{"compound": "Lu,Ta co-doped antipolar orthorhombic Pbca HfO2 with 12.5% Lu and 12.5% Ta on the cation sites", "system": "stress-free, one quasi-random Hf24Lu4Ta4O64 cell", "method": "DFT (r2SCAN)", "remark": "not checked against measurements", "energy relative to the polar Pca21 phase [meV per formula unit]": -14.2}
{"compound": "amorphous In-Zn-O with In:Zn = 1:3", "system": "Zn atom (with a share of the trapped electrons; neighbours O at 1.98, 2.06 and 2.15 Å; nearest metal Zn at 2.44 Å; 1.75 Å from the defect) at an O vacancy holding one H (charge -1; as H on metal; the missing O was bonded to 4 Zn; nearest metals Zn at 1.3 Å, Zn at 1.7 Å, Zn at 1.7 Å, Zn at 2.8 Å and In at 3.3 Å)", "method": "HSE06 on r2SCAN geometries", "remark": "such values missed their lab check; a learned potential made the glass; it may ionize in a larger cell; metals trap two of the electrons, and in HSE06 such forms are almost never as stable as charge +1; includes a lasting rearrangement of the glass", "quadrupole coupling C_Q of ⁶⁷Zn [MHz]": -23.6, "field-gradient asymmetry η": 0.36}
{"compound": "amorphous InGaZnO4", "system": "Zn atom (bonded to 4 O at 1.95 to 2.04 Å), defect-free, quenched sample 6", "method": "r2SCAN with semicore states", "remark": "such values missed their lab check; a learned potential made the glass; the sign means little, as η is near 1", "quadrupole coupling C_Q of ⁶⁷Zn [MHz]": -20.6}
{"compound": "nickel disilicide", "system": "(112) surface plane, fluorite structure, unreconstructed, terrace ending in a whole Si-Ni-Si layer, vicinal to (111), third lowest-energy edge termination in PBEsol at midway chemical potentials, whose least coordinated atom is Ni with 4 neighbours, with 1 fewer Si atom per period than the crystal and its terraces would have", "method": "r2SCAN+rVV10 on rescaled PBEsol geometries", "remark": "not checked against measurements", "work function [eV]": 4.6}
{"compound": "gas-phase dissociative electron attachment e⁻ + SiH2(NHtBu)2 → SiH2(NHtBu) + NHtBu⁻", "method": "PBE0-D3(BJ)//ωB97X-D3(BJ)", "remark": "not checked against measurements", "thermochemical threshold energy at 0 K [eV]": 3.47}
{"compound": "the gas-phase dissociative ionization e⁻ + In(SiCl3)Cl2 → InCl2⁺ + SiCl3 + 2 e⁻", "method": "PBE0-D3(BJ)//ωB97X-D3(BJ)", "remark": "not checked against measurements", "thermochemical threshold energy at 0 K [eV]": 10.57}
{"compound": "W (110), bare", "system": "reaction Hf(OiPr)4 → C12H27HfO4* + H* (by C-H scission; Hf(OiPr)4 = tetraisopropoxohafnium), 1.48 nm² cell", "method": "r2SCAN+rVV10", "remark": "not checked against measurements", "reaction energy (from the separated reactants to the adsorbed products) [eV]": -4.68}
{"compound": "oxygen vacancy near the Si4O5N2/Si(001) interface", "system": "3.4 Å into the amorphous Si4O5N2 from interface 2, at a site bonded to 2 Si", "method": "hybrid DFT (HSE06)", "remark": "one site in one model; one charge is only metastable; this method missed its lab check; includes rebonding", "mass-weighted displacement ΔQ between the charge states (+1/0) [amu^½ Å]": 11.1}
{"compound": "NH* dissociation to H* + N* over the Si-terminated C54-TiSi2(111) slab", "method": "rev-vdW-DF2", "remark": "not checked against measurements", "reaction energy (each species adsorbed separately) [eV]": -0.17}
{"compound": "corundum (aluminum oxide)", "system": "Sb_Al, neutral, 1e20 defects/cm³", "method": "HSE06 (partly with r2SCAN force constants) + T-matrix and Boltzmann transport", "remark": "the same calculation in r2SCAN missed its lab check", "mean phonon-defect scattering rate from the mass change alone (2 THz) [ns⁻¹]": 1.3, "mean phonon-defect scattering rate from the mass change alone (3 THz) [ns⁻¹]": 12, "mean phonon-defect scattering rate from the mass change alone (4 THz) [ns⁻¹]": 110, "mean phonon-defect scattering rate from the mass change alone (6 THz) [ns⁻¹]": 140, "mean phonon-defect scattering rate from the mass change alone (8 THz) [ns⁻¹]": 75, "mean phonon-defect scattering rate from the mass change alone (12 THz) [ns⁻¹]": 41}
{"compound": "NH2 adsorbed on Ru(0001) precovered with 1.3 dmbd per nm²", "system": "1.59 nm² cell, dmbd: 2,3-dimethylbutadiene", "method": "RPBE//rev-vdW-DF2", "remark": "the same calculation in rev-vdW-DF2 missed its lab check on clean surfaces", "formation energy (against NH3(g) and H2(g)) [eV]": -0.05}
{"compound": "5-atom Mo cluster on bare Si0.5Ge0.5(100), with buckled dimers (p(2×2))", "system": "lowest form found, unreacted with the surface", "method": "r2SCAN+rVV10", "remark": "this method missed its lab check; may include a change of the surface itself; an atom lies within the surface; rests on an intact structure that is metastable against reacting with the surface", "binding energy per atom against isolated adatoms (positive if bound) [eV]": 0.63, "energy per atom relative to the bulk metal [eV]": 1.51, "binding energy per atom against free atoms (positive if bound) [eV]": 4.48, "energy to split into adsorbed clusters of 3 and 2 atoms [eV]": 0.55}
{"compound": "one Ti atom on free-standing pristine hexagonal bilayer SiO2", "method": "r2SCAN+rVV10", "remark": "not checked against measurements", "barrier to pass through the sheet from where it lands [eV]": 0.53}
{"compound": "Cu (111), bare", "system": "reaction SiMe(NMe2)3 → SiMe(NMe2)2* + NMe2* (SiMe(NMe2)3 = tris(dimethylamino)(methyl)silane), 0.88 nm² cell", "method": "rev-vdW-DF2//r2SCAN+rVV10", "remark": "r2SCAN+rVV10 missed its lab check on barriers; crowded by its periodic images", "activation barrier (from the adsorbed state) [eV]": 1.50, "transition-state energy (relative to the separated reactants) [eV]": 0.90}
{"compound": "*CH3N(CH2)CH2CN(CH3)CH3 + *O → *CH3N(CH)CH2CN(CH3)CH3 + *OH on Ni(111)", "method": "optB88-vdW//rev-vdW-DF2", "remark": "the same calculation in rev-vdW-DF2 missed its lab check", "activation barrier from the separately adsorbed reactants [eV]": 1.47}
{"compound": "corundum-type gallium(III) oxide", "system": "F_i", "method": "DD-RSH-CAM", "remark": "a lower state may be missing; a further charge may be stable; this method missed its lab check", "highest stable charge [e]": 3, "lowest stable charge [e]": -1}
{"compound": "amorphous SiOCN with 11% H (modelled as Si40O40N18C10H14)", "system": "reaction Si-O + HF → Si-F + H-O of one molecule with one Si-O bond, at one 1.62 Å bond picked as typical, with the attacked Si bonded to 3 O and 1 N, and the leaving O to 2 Si at an angle of 120° to the bond, in the product", "method": "r2SCAN+rVV10", "remark": "the glass is a bond-switching model; the attacked bond doesn't fully break", "distance from the attacked Si to the leaving O [Å]": 1.80, "distance from the attacked Si to the molecule's F [Å]": 1.66, "distance from the molecule's F to the transferred H [Å]": 3.24, "distance from the leaving O to the transferred H [Å]": 0.99}
{"compound": "gaseous WOCl4(C2H4)", "system": "name: tetrachloro(ethylene)oxotungsten", "method": "ωB97M-V//ωB97X-D3(BJ)", "W 5d share of the extra electron's orbital in the relaxed anion [%]": 68, "Cl 3p share of the extra electron's orbital in the relaxed anion [%]": 29, "root-mean-square radius of the extra electron's orbital in the relaxed anion [Å]": 1.7}
{"compound": "dissociative ionization of gaseous MoH2F2 into MoH2F + F⁺ + 2 e⁻ by electron impact", "method": "B2GP-PLYP-D3(BJ)//ωB97X-D3(BJ)", "remark": "not checked against measurements; a ground state's spin is unsure", "thermochemical threshold energy at 0 K [eV]": 22.75}
{"compound": "an adlayer of NH3 on Al/Ir-terminated IrAl(110)", "system": "1.02 nm² cell", "method": "optB88-vdW//rev-vdW-DF2", "remark": "not checked against measurements; lies above a mixture of thinner and denser layers in rev-vdW-DF2", "mean adsorption energy per adsorbate (negative if bound) (6.8 per nm²) [eV]": -0.36}
{"compound": "amorphous 1:4:1 indium-gallium-zinc oxide", "system": "O atom (bonded to 1 In and 2 Ga; 2.94 Å from the defect) at an O vacancy (charge +2; the missing O was bonded to 3 Ga; nearest metals Ga at 1.8 Å, Ga at 2.1 Å, Ga at 2.3 Å, In at 2.8 Å and Ga at 3.3 Å)", "method": "DFT (r2SCAN)", "remark": "not checked against measurements; a learned potential made the glass; includes a lasting rearrangement of the glass; without the cell's charged background, about 0.2 eV higher per unit of positive charge; with the core hole its sign may differ", "initial-state O 1s binding-energy shift (relative to its element's mean in the defect-free film) [eV]": -0.06, "initial-state O 1s binding-energy shift (relative to the same atom without the defect) [eV]": 0.14}
{"compound": "amorphous 2:1:1 indium-gallium-zinc oxide", "system": "O atom (bonded to 3 In and 1 Ga at 2.07 to 2.21 Å), defect-free, quenched sample 4", "method": "r2SCAN with semicore states", "remark": "such values missed their lab check; a learned potential made the glass", "quadrupole coupling C_Q of ¹⁷O [MHz]": 2.86}
{"compound": "CH2OH* dissociation to HCHO* + H* at the (111) surface of iridium", "method": "harmonic transition-state theory on r2SCAN+rVV10//rev-vdW-DF2", "remark": "the same calculation in rev-vdW-DF2 missed its lab check on barriers", "log10 of the forward rate constant in s⁻¹ (200 °C)": 6.3, "log10 of the forward rate constant in s⁻¹ (300 °C)": 7.4, "log10 of the forward rate constant in s⁻¹ (400 °C)": 8.2, "log10 of the backward rate constant in s⁻¹ (300 °C, per site at unit coverages)": 6.3}
{"compound": "zincblende cadmium sulphide", "system": "Cl_i", "method": "DFT (r2SCAN)", "Bader charge of the Cl atom (defect charge +1) [e]": -0.33, "Bader charge of the Cl atom (defect charge -1) [e]": -0.66}
{"compound": "amorphous Si3N4 with 4.3 NH2 and 4.3 NH per nm²", "system": "MoO2Cl2 adsorbed on a full inhibitor layer of butyltrihydroxysilane (bound by Si(nBu)(OH)3 + NH2* → SiC4H11O3* + NH3; 3.4 per nm²), 1.16 nm² cell", "method": "transition-state theory on HSE06-D3(BJ)//r2SCAN+rVV10", "remark": "not checked against measurements; one patch of a glass that a learned potential made; the slab has a lower form; with estimated vibrations", "log10 of the rate constant of molecular desorption in s⁻¹ (250 °C)": 12.5}
{"compound": "germanium", "space_group": "Fd-3m", "system": "vacancy Frank partial, Burgers vector 1/3⟨111⟩, line along ⟨110⟩, fault plane (111), core structure: 5/7 ring, with every atom fourfold, dipole array with cores 17 Å apart", "method": "dielectric-dependent r2SCAN hybrid on r2SCAN geometries", "remark": "not checked against measurements; the cell has little or no gap, so it may not be converged; an electronic state is unsure", "line energy (core, elastic and stacking fault parts) [eV/Å]": 1.013}
{"compound": "W substituting for one Mo atom at a depth of 1.5 Å in Si-terminated Mo3Si(110)", "method": "RPBE on rescaled rev-vdW-DF2 geometries", "remark": "the same calculation in rev-vdW-DF2 missed its lab check on pure metals", "substitution energy (W taken from solid W, Mo returned to solid Mo) [eV]": 0.31, "segregation energy (from the like site 4.1 Å deep, negative if this site is favored) [eV]": -0.04}
{"compound": "aluminum nitride", "system": "C_N, in its lowest form at each charge", "method": "hybrid DFT (HSE06)", "remark": "not checked against measurements", "change in formation energy at a hydrostatic volume change of -1.5% (charge 0) [meV]": 77, "change in formation energy at a hydrostatic volume change of +1.5% (charge 0) [meV]": -76, "change in formation energy at -2% biaxial strain in the (001) plane (charge 0) [meV]": 171, "change in formation energy at +2% biaxial strain in the (001) plane (charge 0) [meV]": -270, "change in formation energy at -1% strain under uniaxial stress along [100] in the most favourable orientation (charge 0) [meV]": 38, "change in formation energy at +1% strain under uniaxial stress along [100] in the most favourable orientation (charge 0) [meV]": -52}
{"compound": "calcium disilicide", "space_group": "R-3m", "system": "V_Ca-V_Si divacancy", "method": "RPBE", "remark": "the same calculation in r2SCAN missed its lab check on diffusion in compounds", "effective formation energy (stoichiometric crystal at 300 °C) [eV]": 1.80}
{"compound": "Ta5Ge3", "space_group": "I4/mcm", "system": "r2SCAN structure", "method": "PBEsol + Boltzmann transport with a constant relaxation time", "remark": "the same calculation in r2SCAN missed its lab check on Hall coefficients for a constant mean free path; the mean Hall coefficient's sign depends on the scattering that is assumed", "ordinary weak-field Hall coefficient at 295 K (negative if electron-like) (field along a) [×10⁻¹⁰ m³/C]": -9.11, "ordinary weak-field Hall coefficient at 295 K (negative if electron-like) (field along c) [×10⁻¹⁰ m³/C]": 5.64, "ordinary weak-field Hall coefficient at 295 K (negative if electron-like) (averaged over directions) [×10⁻¹⁰ m³/C]": -4.20}
{"compound": "gas-phase reaction Si(OH)(OtBu)3 + H2O → Si(OH)2(OtBu)2 + tBuOH", "method": "ωB97M-V//PBE0-D3(BJ)", "remark": "not checked against measurements; the barrier from the reactants' complex may be much higher", "activation enthalpy at 298 K (one step, from separated reactants) [kJ/mol]": 104.1, "Gibbs energy of activation at 298 K and 1 bar (one step, from separated reactants) [kJ/mol]": 157, "Gibbs energy of activation at 500 K and 1 bar (one step, from separated reactants) [kJ/mol]": 192, "Gibbs energy of activation at 700 K and 1 bar (one step, from separated reactants) [kJ/mol]": 227}
{"compound": "gaseous Si(O)HBr", "system": "name: bromohydridooxosilicon", "method": "CCSD(T)//ωB97X-D3(BJ)", "remark": "the ion is at best metastable", "adiabatic ionization energy [eV]": 10.59}